Calculated properties

With LC-ωPBE, we obtain for a Si dangling bond (backed by two Si and one O) near the interface of Al2O3 on Si(001) (0.6 Å into the Si from interface 2, the lower (001) face of Si against Al2O3, total charge 0, reaction: Si• + HF → Si-F + H) (remark: one path at one site in one model; the released atom ends up bonded, not free; an end point may not be fully relaxed; more than one step, with one saddle converged; not checked against measurements) a TS energy referenced to the separated reactants, neutral dangling bond and gas-phase HF of 1.28 eV.